Calculated properties

the fragmentation of surface-bound Al(CH3)3 into Al(CH3)2 and CH3 adsorbates on Al-terminated RuAl(100) after preadsorption of 22.3 × 10¹⁴ Ru atoms/cm² (1.07 nm² cell) was studied in rev-vdW-DF2 (remark: this method missed its lab check on clean surfaces' barriers; the program warned about an electronic state; an adsorbed state may be short-lived; it may split as it lands; the layer is metastable; no saddle was found on the path), where its peak energy of the proposed reaction pathway with respect to the adsorbed reactant equals 0.14 eV.